RuCrBa₂O₆ (P-3m1) was studied in DFT (r2SCAN), where its density equals 6.69 g/cm³, its energy above competing phases equals -24 meV/atom and its cohesive energy equals 5.50 eV/atom.

Co₆LuCe₂ (P-3m1) (NM calculation) was studied in DFT (PBE), where its volume equals 14.6 Å³ per atom.

CoF2 (P42/mnm) (start: HSE06) was studied in DFT (HSE06), where its band gap of the HSE06 run from which G0W0 starts equals 5.02 eV.

CuBS2 (Pna21) was studied in DFT (PBE), where its volume equals 14.3 Å³ per atom.